Calculated properties

r2SCAN+rVV10 predicts that As₄SeS₂ (space group Pnma, orthorhombic) has a net spin moment of 0.0 μB/atom. r²SCAN predicts that Ba10Th5Ta8W2N30 (space group I4/m) has a net spin moment of 0.0 μB/atom. r²SCAN predicts that AcCu₃O₄ (space group Pm3̄n, cubic) has a net spin moment of 0.0 μB/atom. HSE06 predicts that V₆O₇ (space group R3̄, rhombohedral) has a net spin moment of 0.0 μB/atom. r²SCAN gives TaAsS₂ (space group P3̄m1, trigonal) (remark: the magnetic order is undecided) a net spin moment of 0.2 μB/atom. r2SCAN+rVV10 gives Sm3YPt4O14 (space group R-3m) (remark: 4f moments left out) a net spin moment of 0.0 μB/atom. r²SCAN predicts that AgInSn₂Se₂S₄ (space group I4₁/amd, tetragonal) has a net spin moment of 0.0 μB/atom. r2SCAN+U predicts that Cu₃Mn₂Ta₂O₁₂ (space group Pn3̄, cubic) has a net spin moment of 0.2 μB/atom. r2SCAN+rVV10 predicts that In₂Se₃ (space group C2, monoclinic) has a net spin moment of 0.0 μB/atom. r²SCAN predicts that LuCuHfS4 (space group P4122) has a net spin moment of 0.0 μB/atom. PBEsol predicts that La3B3N (space group P-1) has a net spin moment of 0.0 μB/atom. r²SCAN predicts that Lu₄Te₅ (space group P6₃/mmc, hexagonal) has a net spin moment of 0.0 μB/atom. r2SCAN+rVV10 predicts that Zn₂FeRu(P₂O₇)₂ (space group P1̄, triclinic) (remark: the magnetic order is undecided) has a net spin moment of 0.2 μB/atom. r2SCAN+rVV10 gives LaCuBi₂ (space group P4/nmm, tetragonal) a net spin moment of 0.0 μB/atom. PBEsol gives ThNbC2 (space group Pnma) a net spin moment of 0.0 μB/atom. r²SCAN gives Ni₃Rh₂CdGa₄Pb (space group P4/nmm, tetragonal) a net spin moment of 0.0 μB/atom. r²SCAN gives Li₂GdAlNb₂₀O₃₂ (space group P1, triclinic) (remark: the magnetic order is undecided) a net spin moment of 0.1 μB/atom. r²SCAN gives LiAl2SbO6 (space group R3) a net spin moment of 0.0 μB/atom. r2SCAN+rVV10 predicts that double perovskite La₂MgPtO₆ has a net spin moment of 0.0 μB/atom. r²SCAN gives Sc₂AlTe (space group Cmcm, orthorhombic) a net spin moment of 0.0 μB/atom. r2SCAN+rVV10 predicts that Cs₃Na₂CuAs₂ (space group P6₃/mmc, hexagonal) has a net spin moment of 0.0 μB/atom. r2SCAN+rVV10 predicts that CoNiGeAs (space group Pmn2₁, orthorhombic) has a net spin moment of 0.2 μB/atom. r²SCAN predicts that ScHfN2 (space group P63/mmc) (remark: the magnetic order is undecided) has a net spin moment of 0.1 μB/atom. r2SCAN+rVV10 gives Sc2ZrN2 (space group P-3m1) a net spin moment of 0.0 μB/atom. r2SCAN+rVV10 predicts that BaGeB2O6 (space group I4/m) has a net spin moment of 0.0 μB/atom. r²SCAN gives Cr₃Nb₉S₁₆ (space group P6̄, hexagonal) a net spin moment of 0.0 μB/atom. HSE06 predicts that AgCuZnGeS₄ (space group I4̄, tetragonal) has a net spin moment of 0.0 μB/atom. r²SCAN predicts that Fe₂OsRh (space group Fm3̄m, cubic) has a net spin moment of 0.0 μB/atom. r²SCAN gives TiNbC (space group P3m1, trigonal) (remark: the magnetic order is undecided) a net spin moment of 0.2 μB/atom. r²SCAN gives K₃(SH)₂(SeH) (space group P1̄, triclinic) a net spin moment of 0.0 μB/atom. r²SCAN gives HfW₈Al (space group P4/m, tetragonal) a net spin moment of 0.0 μB/atom. r²SCAN predicts that MnN (space group I4/mmm, tetragonal) has a net spin moment of 0.0 μB/atom.